orthorhombic AgC<sub>4</sub>N<sub>3</sub> (silver tricyanomethanide) in Ima2; r²SCAN+D4; cell volume per atom: 15.1 Å³ per atom